DFT results

Within r2SCAN, the (100) surface of Sc4S3 (I-43d) is found to have a surface energy of 1.0 J/m2.

Within r2SCAN, the (321) surface of cubic Hf-Os-Ir compound Hf4Os3Ir (Im-3m) is found to have a surface energy of 2.6 J/m2.

Within r2SCAN, the (100) surface of tetragonal Ti-Zn-Al compound Ti2ZnAl (P4/mmm) is found to have a surface energy of 1.8 J/m2.

The (101) surface of scheelite-type CaMoO4 (I41/a) was studied in r2SCAN+rVV10, where its surface energy equals 0.8 J/m2.

The (103) surface of tetragonal Rh-Cu-Al compound Rh3CuAl2 (P4/mmm) was studied in r2SCAN, where its surface energy equals 2.2 J/m2.

Within r2SCAN+rVV10, the (101) surface of monoclinic C2F4 (P21/c) is found to have a surface energy of 0.1 J/m2.

Within r2SCAN, the (110) surface of SrLaZnRuO6 (F-43m) is found to have a surface energy of 1.1 J/m2.

The (061) surface of BaMg4Si2 (Cmmm) was studied in r2SCAN, where its surface energy equals 0.8 J/m2.

The (221) surface of orthorhombic Y3AlS6 (yttrium aluminum sulfide) (Cmc21) was studied in r2SCAN+rVV10, where its surface energy equals 0.8 J/m2.

Within r2SCAN+rVV10, the (11-1) surface of monoclinic Zr-Mn compound Zr6Mn7 (C2/m) is found to have a surface energy of 2.0 J/m2.

Within r2SCAN, the (100) surface of tetragonal Sr3GeO5 (I4cm) is found to have a surface energy of 1.0 J/m2.

The (0001) surface of trigonal Ga4Al2O9 (gallium aluminum oxide) (P-3c1) was studied in r2SCAN, where its surface energy equals 1.2 J/m2.